compound	symmetry	system	lab value	functional	remark	result
Sr2CuO3 (distrontium copper trioxide)	Immm	-	-	vdW-DF-C09	-	D(E) averaged from about 0.4 eV below to about 0.4 eV above E_F 0.127 states/eV per atom
intermetallic CaNi5Al7	Imm2	Ca(Al)⁰ defect (next to 5 Al, 2 Ca and 5 Ni), 26-atom supercell	-	r2SCAN	-	average outward breathing displacement of the defect's nearest neighbours 0.103 Å; greatest distance moved by any host atom 0.179 Å
intermetallic WMoRu3Co3	P-6m2	Fe(Ru) defect, 1 of 9 replaced	-	r2SCAN+rVV10	-	D(E) averaged from about 0.4 eV below to about 0.4 eV above E_F 0.826 states/eV per atom
intermetallic Hf3RhCu2	-	film with its surfaces parallel to the (110) planes, slab thickness ca. 9 Å, Miller indices {110} in the underlying cubic lattice, Ni substitution at the outermost Cu positions	-	rev-vdW-DF2	-	E_vac − E_F 4.16 eV
cassiterite (tin(IV) oxide)	-	-	band gap 3.6 eV (tetragonal)	WC	-	calculated largest energy gap near the Fermi level 1.021 eV; calculated energy gap between occupied and unoccupied states 1.021 eV
intermetallic CoCu2Al2(110)	I4mm	6.3 Å thick	-	HSE06	-	calculated VBM–CBM gap 0.00 eV
intermetallic Nb4VRu	P4/mmm	-	-	PBEsol	-	B_0 209 GPa
intermetallic CaAuAgIn(110)	F-43m	7.3 Å thick	-	PBEsol	doubtful	D(E) averaged from about 0.2 eV below to about 0.2 eV above E_F 0.374 states/eV per atom
intermetallic ScZn2	P63/mmc	-	-	PBEsol	-	D(E) averaged from about 0.4 eV below to about 0.4 eV above E_F 0.852 states/eV per atom
LaAgO	P4/nmm	Pb substituting for Ag, 1 in 8	-	WC	-	calculated energy gap between occupied and unoccupied states 0.000 eV
Hg2GeTe4	C2	-	-	r2SCAN	-	V/N 33.6 A^3/atom
intermetallic Zr4CoNi3	Pmm2	W(Zr) defect (next to 4 Co and 3 Ni), 1 of 16 replaced	-	MACE-MPA-0 (machine-learned potential)	-	substitution energy 1.31 eV
ZrCo2P2 (zirconium cobalt phosphide)	I4/mmm	-	-	LDA	-	calculated VBM–CBM gap 0.00 eV
Zr5Cu3	P4/mmm	neutral Zr vacancy (site 3 of 3), 32-atom cell	-	HISS	-	D(E) averaged from about 0.4 eV below to about 0.4 eV above E_F 0.774 states/eV per atom
SiTe	Cmc21	-	SiTe (amorphous): optical gap 1.24 eV (mobility edge to mobility edge transition, pump-probe reflectivity)	LDA	-	calculated largest energy gap near the Fermi level 0.314 eV; calculated energy gap between occupied and unoccupied states 0.314 eV
BaMgF4 (barium magnesium tetrafluoride)	Cmcm	Cu(Mg) defect, 1 of 4 replaced	-	PBEsol	-	total spin magnetic moment of the cell 1 μ_B; maximum local spin moment 0.730 μ_B